Simulation summary

crystal	case	theory	remark	relative energy (polar Pca2_1 film = 0) [meV per formula unit]
monoclinic (P21/c) HfO2 with Gd on 6.25% of the cation sites and compensating vacancies on 1.56% of the O sites	clamped to the polar phase's (001) plane at -3% biaxial strain, in its own lowest orientation, one quasi-random Hf30Gd2O63 cell	DFT (r2SCAN)	not checked against measurements	-29.3
monoclinic ZrO₂ (P21/c) with uncompensated O vacancies on 1.56% of O sites	clamped to the polar phase's (111) plane at +2% biaxial strain, in its own lowest orientation, Zr32O63 cell	DFT (r2SCAN)	not checked against measurements	-13.7
charge-compensated Ba-doped tetragonal Hf₀.₅Zr₀.₅O₂ (P42/nmc) with Ba on 6.25% of cation sites and vacancies on 3.12% of O sites	clamped to the polar phase's (111) plane at -2% biaxial strain, in its own lowest orientation, one quasi-random Hf15Zr15Ba2O62 cell	DFT (LDA)	the same calculation in r2SCAN+rVV10 missed its lab check; the tetragonal cell is distorted, and is tetragonal only on average	-32.4
gadolinium-doped Hf₀.₅Zr₀.₅O₂ in the polar Pca2_1 phase, Gd on 12.5% of cation sites with compensating V_O on 3.12% of O sites	clamped to the polar phase's (001) plane at +2% biaxial strain, in its own lowest orientation, one quasi-random Hf14Zr14Gd4O62 cell	DFT (LDA)	not checked against measurements	-15.5
tin-doped Hf₀.₅Zr₀.₅O₂, monoclinic P21/c polymorph, 6.25% cation-site doping	clamped to the polar phase's (111) plane at 0% biaxial strain, in its own lowest orientation, one quasi-random Hf15Zr15Sn2O64 cell	DFT (LDA)	not checked against measurements; the monoclinic phase is strongly distorted	46.4
monoclinic (P21/c) HfO2 with La on 6.25% of the cation sites and compensating vacancies on 1.56% of the O sites	clamped to the polar phase's (111) plane at +3% biaxial strain, in its own lowest orientation, one quasi-random Hf30La2O63 cell	DFT (LDA)	not checked against measurements	-40.2
charge-compensated Ca-doped tetragonal Hf₀.₅Zr₀.₅O₂ (P42/nmc) with Ca on 6.25% of cation sites and vacancies on 3.12% of O sites	clamped to the polar phase's (001) plane at 0% biaxial strain, in its own lowest orientation, one quasi-random Hf15Zr15Ca2O62 cell	DFT-PBEsol	the same calculation in r2SCAN+rVV10 missed its lab check; the tetragonal cell is distorted, and is tetragonal only on average	-4.6
yttrium-doped HfO₂ in the polar Pca2_1 phase, Y on 6.25% of cation sites with compensating V_O on 1.56% of O sites	clamped to the polar phase's (111) plane at -2% biaxial strain, in its own lowest orientation, one quasi-random Hf30Y2O63 cell	HSE06 on r²SCAN+rVV10 geometries	not checked against measurements	-0.9
antipolar orthorhombic (Pbca) ZrO₂ doped with 6.25 cat.% Sn	clamped to the polar phase's (001) plane at -2% biaxial strain, in its own lowest orientation, one quasi-random Zr30Sn2O64 cell	DFT-PBEsol	not checked against measurements	-35.3
antipolar orthorhombic Pbca HfO₂ with an uncompensated oxygen-vacancy concentration of 3.12% of O sites	clamped to the polar phase's (001) plane at +2% biaxial strain, in its own lowest orientation, Hf32O62 cell	DFT (LDA)	not checked against measurements	-25.2
antipolar orthorhombic (Pbca) HfO₂ doped with 12.5 cat.% Ti	clamped to the polar phase's (111) plane at 0% biaxial strain, in its own lowest orientation, one quasi-random Hf28Ti4O64 cell	DFT (LDA)	not checked against measurements	-15.1